First-principles data

* clean Ir(111), reaction InMe3 → InMe2* + Me* (dissociative adsorption), A = 1.02 nm² per surface cell: rev-vdW-DF2//r2SCAN+rVV10 (remark: not checked against measurements) reaction energy relative to the separated reactants -2.42 eV
* bond scission of adsorbed CH3CHC(O)CCHC that gives CH2CHC(O)CCHC* and H* on molybdenum (110): rev-vdW-DF2 (remark: not checked against measurements) reaction energy E_rxn, non-interacting separate adsorbates -0.57 eV
* conversion of adsorbed CH3C(O)CCHC(CCH)CH(CH)CH2 and adsorbed oxygen into adsorbed CH3C(O)CCHC(CCH)CH(C)CH2 and adsorbed OH on Ru(10-15): optB88-vdW//rev-vdW-DF2 (remark: not checked against measurements) reaction energy E_rxn, non-interacting separate adsorbates 0.29 eV
* clean W(110), reaction [S]* + Hf(NMe2)4 → NMe2* + [S]Hf(NMe2)3* (Hf(NMe2)4 = tetrakis(dimethylamido)hafnium) at a full inhibitor layer of butanethiol (bound by BuSH → C4H9* + S* + ½ H2; 2.7 per nm²), A = 1.48 nm² per cell: r2SCAN+rVV10 (remark: not checked against measurements; the separated products may be too high) ΔE_r for non-interacting reactants going to non-interacting products 3.75 eV
* model SiOCH: methylated a-SiO2, 2.8 Si-CH3 nm⁻², 1.4 OH nm⁻², reaction [C7H5O2]* + Ru(EtCp)2 → EtCp* + [C7H5O2]Ru(EtCp) (Ru(EtCp)2 = bis(ethylcyclopentadienyl)ruthenium) at a full inhibitor layer of benzoic acid (bound by PhCOOH + OH* → C7H5O2* + H2O; 0.7 per nm²), A = 1.45 nm² per cell: optB88-vdW//r2SCAN+rVV10 (remark: not checked against measurements; one patch of a glass that a learned potential made; the slab may have a lower form) ΔE_r for non-interacting reactants going to non-interacting products 2.59 eV
* CH2CN* fragmentation step giving CH2* + CN* on a CoAl(110) slab with an Al/Co mixed termination: r2SCAN+rVV10//rev-vdW-DF2 (remark: not checked against measurements; the slab's lower magnetic state isn't used) reaction energy E_rxn, non-interacting separate adsorbates -0.21 eV
* H-passivated Si(100)-2×1 with each dimer atom bonded to one H, reaction Hf(MeCp)2Me(OMe) → Hf(MeCp)2(OMe)* + Me* (opening one of the surface's Si-Si bonds; Hf(MeCp)2Me(OMe) = methoxo(methyl)bis(methylcyclopentadienyl)hafnium), A = 1.18 nm² per cell: r2SCAN+rVV10 (remark: not checked against measurements) energy of the adsorbed products relative to the separated reactants -0.61 eV